Compound, Method, Remark, Reaction energy for dissociation at 0 K [eV]
gas-phase dissociation GeMe(vinyl)⁻ → Ge(vinyl) + CH3⁻, ωB97M-V//ωB97X-D3(BJ), not checked against measurements, 3.42